Computed values

Within rev-vdW-DF2, MgSn2Te3 (magnesium tin telluride) (space group P-3m1) (remark: doubtful: it includes the strain energy of another functional's geometry) is found to have a formation energy from the elements of -0.47 eV/atom.